First-principles data

Q: What does r2SCAN give for chalcopyrite magnesium germanium arsenide(110) surface (remark: on (110), C next to Mg, H to As)?
A: The barrier to splitting adsorbed CH4 in r2SCAN is 1.75 eV, the barrier to splitting gaseous CH4 in r2SCAN is 1.62 eV, the energy of CH4's fragments side by side in r2SCAN is 1.25 eV and the transition-state energy for splitting CH4 in r2SCAN is 1.62 eV.

Q: What does r2SCAN give for SrCu11(100) surface in I41/amd (remark: on the Cu side of (100), next to Cu)?
A: The barrier to splitting adsorbed CH4 in r2SCAN is 1.22 eV, the barrier to splitting gaseous CH4 in r2SCAN is 1.121 eV, the energy of CH4's fragments side by side in r2SCAN is 0.58 eV and the transition-state energy for splitting CH4 in r2SCAN is 1.12 eV.

Q: What does r2SCAN give for Y7Te2(100) surface in Pnma (remark: on (100), next to Y)?
A: The barrier to splitting adsorbed CH4 in r2SCAN is 0.57 eV, the barrier to splitting gaseous CH4 in r2SCAN is 0.438 eV, the energy of CH4's fragments side by side in r2SCAN is -1.35 eV and the transition-state energy for splitting CH4 in r2SCAN is 0.44 eV.

Q: What does r2SCAN give for CdAlSbTe(11-20) surface in R3m (remark: on (11−20), C next to Al, H to Al and Sb)?
A: The barrier to splitting adsorbed CH4 in r2SCAN is 1.56 eV, the barrier to splitting gaseous CH4 in r2SCAN is 1.468 eV, the energy of CH4's fragments side by side in r2SCAN is 0.44 eV and the transition-state energy for splitting CH4 in r2SCAN is 1.47 eV.